{"formula": "Mg6Pd3Ga", "sg": "Cmc2_1, orthorhombic", "xc": "r²SCAN", "volume [Å³ per atom]": 17.9}
{"formula": "Na3Ba2PaSe6", "sg": "C2/m, monoclinic", "xc": "r2SCAN+rVV10", "energy above hull [meV/atom]": 23, "cohesive energy [eV/atom]": 4.37, "density [g/cm³]": 4.91, "formation energy with spin-orbit coupling [eV/atom]": -1.800}